formula & system & theory & remark & log10[k(250 °C)/s⁻¹] for the adsorbed precursor state reacting & log10 of the reaction probability at 250 °C \\
\hline
OH-terminated amorphous HfO$_2$ (6.7 OH nm⁻²) & reaction O-H* + HfCl4 → O-HfCl3* + HCl at a full inhibitor layer of methanethiol (bound by MeSH + OH* → CH3S* + H2O; 3.3 per nm²), less one molecule per cell,, 1.19 nm² supercell, gas pressure 10 Pa & transition-state theory on HSE06-D3(BJ)//r²SCAN+rVV10 & not checked against measurements; from a constrained structure, not a true saddle; one patch of a glass that a learned potential made; with estimated vibrations & 2.5 & 0.0 \\